Computed values

GaN (wurtzite), La content 16.7% of cation sites, (0001) film, 0% epitaxial strain, one Ga<sub>40</sub>La<sub>8</sub>N<sub>48</sub> SQS supercell / r2SCAN+rVV10 / mean basal-plane Born effective charge of Ga (⊥ c): 2.69 e / Z*<sub>33</sub>(Ga), mean, with axis 3 along c: 2.79 e / mean basal-plane Born effective charge of La (⊥ c): 3.88 e / Z*<sub>33</sub>(La), mean, with axis 3 along c: 4.08 e / mean basal-plane Born effective charge of N (⊥ c): -2.89 e / Z*<sub>33</sub>(N), mean, with axis 3 along c: -3.00 e
wurtzite GaN with Be on 12.5% of the cation sites and compensating vacancies on 4.17% of the N sites, stress-free, one quasi-random Ga42Be6N46 cell / r2SCAN+rVV10 / mean basal-plane Born effective charge of Ga (⊥ c): 2.58 e / Z*<sub>33</sub>(Ga), mean, with axis 3 along c: 2.70 e / mean basal-plane Born effective charge of Be (⊥ c): 1.59 e / Z*<sub>33</sub>(Be), mean, with axis 3 along c: 1.71 e / mean basal-plane Born effective charge of N (⊥ c): -2.57 e / Z*<sub>33</sub>(N), mean, with axis 3 along c: -2.69 e
wurtzite GaN with Ge on 18.8% of the cation sites and compensating vacancies on 6.25% of the cation sites, stress-free, one quasi-random Ga36Ge9N48 cell / r2SCAN+rVV10 / mean basal-plane Born effective charge of Ga (⊥ c): 2.66 e / Z*<sub>33</sub>(Ga), mean, with axis 3 along c: 2.80 e / mean basal-plane Born effective charge of Ge (⊥ c): 3.14 e / Z*<sub>33</sub>(Ge), mean, with axis 3 along c: 3.22 e / mean basal-plane Born effective charge of N (⊥ c): -2.58 e / Z*<sub>33</sub>(N), mean, with axis 3 along c: -2.70 e
Li-P co-doped wurtzite GaN with 8.33% Li and 8.33% P on the cation sites, relaxed lattice parameters and positions (zero stress), one Ga<sub>40</sub>Li<sub>4</sub>P<sub>4</sub>N<sub>48</sub> SQS, no configurational averaging / r2SCAN+rVV10 / mean basal-plane Born effective charge of Ga (⊥ c): 2.67 e / Z*<sub>33</sub>(Ga), mean, with axis 3 along c: 2.79 e / mean basal-plane Born effective charge of Li (⊥ c): 0.93 e / Z*<sub>33</sub>(Li), mean, with axis 3 along c: 1.04 e / mean basal-plane Born effective charge of P (⊥ c): 3.67 e / Z*<sub>33</sub>(P), mean, with axis 3 along c: 3.38 e
GaN (wurtzite), La content 8.33% of cation sites, (0001) film, -1% epitaxial strain, one Ga<sub>44</sub>La<sub>4</sub>N<sub>48</sub> SQS supercell / r2SCAN+rVV10 / mean basal-plane Born effective charge of Ga (⊥ c): 2.65 e / Z*<sub>33</sub>(Ga), mean, with axis 3 along c: 2.79 e / mean basal-plane Born effective charge of La (⊥ c): 3.91 e / Z*<sub>33</sub>(La), mean, with axis 3 along c: 4.05 e / mean basal-plane Born effective charge of N (⊥ c): -2.76 e / Z*<sub>33</sub>(N), mean, with axis 3 along c: -2.90 e
polar orthorhombic (Pca21) ZrO<sub>2</sub> with Ga on 12.5% of the cation sites and compensating vacancies on 3.12% of the O sites, (111) film, +2% epitaxial strain, one Zr<sub>28</sub>Ga<sub>4</sub>O<sub>62</sub> SQS supercell / r2SCAN+rVV10 (remark: the polar phase is strongly distorted) / ⟨Z*⟩ of Ga: 3.40 e / ⟨Z*⟩ of Zr: 5.28 e / ⟨Z*⟩ of O: -2.60 e
wurtzite GaN with 18.8% Mg on the cation sublattice compensated by V_N on 6.25% of N sites, relaxed lattice parameters and positions (zero stress), one Ga<sub>39</sub>Mg<sub>9</sub>N<sub>45</sub> SQS, no configurational averaging / r2SCAN+rVV10 / mean basal-plane Born effective charge of Ga (⊥ c): 2.51 e / Z*<sub>33</sub>(Ga), mean, with axis 3 along c: 2.68 e / mean basal-plane Born effective charge of Mg (⊥ c): 1.84 e / Z*<sub>33</sub>(Mg), mean, with axis 3 along c: 1.90 e / mean basal-plane Born effective charge of N (⊥ c): -2.55 e / Z*<sub>33</sub>(N), mean, with axis 3 along c: -2.70 e
wurtzite GaN with Ca on 8.33% of the cation sites and Ti on 8.33% of the cation sites, stress-free, one quasi-random Ga40Ca4Ti4N48 cell / r2SCAN+rVV10 / mean basal-plane Born effective charge of Ga (⊥ c): 2.69 e / Z*<sub>33</sub>(Ga), mean, with axis 3 along c: 2.81 e / mean basal-plane Born effective charge of Ca (⊥ c): 2.18 e / Z*<sub>33</sub>(Ca), mean, with axis 3 along c: 2.43 e / mean basal-plane Born effective charge of Ti (⊥ c): 3.55 e / Z*<sub>33</sub>(Ti), mean, with axis 3 along c: 4.04 e
tetragonal (P42/nmc) Hf<sub>0.5</sub>Zr<sub>0.5</sub>O<sub>2</sub>:Ga with Ga at a cation-site fraction of 6.25% and compensating V_O at an O-site fraction of 1.56%, in-plane lattice fixed to the polar phase's (111) plane at 0% biaxial strain, most stable orientation of this phase, one Hf<sub>15</sub>Zr<sub>15</sub>Ga<sub>2</sub>O<sub>63</sub> special quasirandom structure / r2SCAN+rVV10 (remark: the tetragonal cell is distorted, and is tetragonal only on average) / ⟨Z*⟩ of Ga: 3.29 e / ⟨Z*⟩ of Hf: 5.22 e / ⟨Z*⟩ of Zr: 5.35 e / ⟨Z*⟩ of O: -2.62 e
GaN (wurtzite), Sc content 16.7% of cation sites, (0001) film, +3% epitaxial strain, one Ga<sub>40</sub>Sc<sub>8</sub>N<sub>48</sub> SQS supercell / r2SCAN+rVV10 / mean basal-plane Born effective charge of Ga (⊥ c): 2.71 e / Z*<sub>33</sub>(Ga), mean, with axis 3 along c: 2.81 e / mean basal-plane Born effective charge of Sc (⊥ c): 2.96 e / Z*<sub>33</sub>(Sc), mean, with axis 3 along c: 3.44 e / mean basal-plane Born effective charge of N (⊥ c): -2.75 e / Z*<sub>33</sub>(N), mean, with axis 3 along c: -2.91 e
GaN (wurtzite), Lu content 33.3% of cation sites, (0001) film, -3% epitaxial strain, one Ga<sub>32</sub>Lu<sub>16</sub>N<sub>48</sub> SQS supercell / r2SCAN+rVV10 / mean basal-plane Born effective charge of Ga (⊥ c): 2.67 e / Z*<sub>33</sub>(Ga), mean, with axis 3 along c: 2.80 e / mean basal-plane Born effective charge of Lu (⊥ c): 2.90 e / Z*<sub>33</sub>(Lu), mean, with axis 3 along c: 3.03 e / mean basal-plane Born effective charge of N (⊥ c): -2.75 e / Z*<sub>33</sub>(N), mean, with axis 3 along c: -2.88 e
GaN (wurtzite), In content 16.7% of cation sites, (0001) film, -3% epitaxial strain, one Ga<sub>40</sub>In<sub>8</sub>N<sub>48</sub> SQS supercell / r2SCAN+rVV10 / mean basal-plane Born effective charge of Ga (⊥ c): 2.62 e / Z*<sub>33</sub>(Ga), mean, with axis 3 along c: 2.80 e / mean basal-plane Born effective charge of In (⊥ c): 2.74 e / Z*<sub>33</sub>(In), mean, with axis 3 along c: 2.90 e / mean basal-plane Born effective charge of N (⊥ c): -2.64 e / Z*<sub>33</sub>(N), mean, with axis 3 along c: -2.82 e